orthorhombic U₃B₂C₃ in Cmmm was studied in r²SCAN, where its formation enthalpy equals -0.45 eV/atom.
Within r²SCAN+U, KCrTi2O6 in C2/m is found to have a calculated density of 3.70 g cm⁻³.
When BaCO3 (Pnma) is measured, the formation enthalpy is -1219 kJ/mol, or -2.527 eV/atom (witherite, 298 K). Within r²SCAN, witherite (BaCO3) in Pnma is found to have a formation enthalpy of -2.45 eV/atom.
Within HSE, trigonal K₃Nb₃O₆(BO₃)₂ in P31m is found to have a net magnetization of 0.00 μB/atom.